Computed values

| Compound | Space group | System | Theory | Remark | Result |
|---|---|---|---|---|---|
| ScCl3 | - | sheet, on the lattice of FeCl3 | HSE03 | - | valence band maximum below the vacuum level 8.79 eV |
| LaAgTi2O6 | P4/mmm | - | PBEsol+U | doubtful | reciprocal of the direction-averaged inverse hole effective mass 1.466 m_0 |
| TaRhTe4 | - | 2D form | GGA-PBE | - | enthalpy of formation -0.41 eV/atom |
| W2Mo2Se7Te | P3m1 | - | DFT-LDA | doubtful: it includes the strain energy of another functional's geometry | enthalpy of formation -0.60 eV/atom |
| MoAl | Cmmm | - | r²SCAN | - | mean atomic volume 15.1 Å³/atom |
| AuScO2 | P6_3/mmc | - | GGA-PBEsol | - | a-axis lattice constant 3.213 Å; cell length c 12.13 Å; volumetric mass density 8.391 g/cm³; maximum distance from O to its first-shell neighbors 2.105 Å |
| SnGe | P6_3mc | - | GGA-PBEsol | - | volumetric mass density 5.566 g/cm³; avg. NN distance rNN 2.643 Å; a-axis lattice constant 4.312 Å; cell length c 7.089 Å; minimum distance from Sn to any other atom 2.643 Å |
| TiVO4 | Pc | -1.5% uniaxial strain parallel to [010] | GGA-PBEsol | - | D(E) averaged from about 0.4 eV below to about 0.4 eV above EF 0.377 states/eV per atom; spin polarization near EF 82.71 %; maximum local spin moment 0.714 μB; E(ε) − E(0) 0.976 meV per atom; σ_uniaxial (tensile > 0) -2.031 GPa |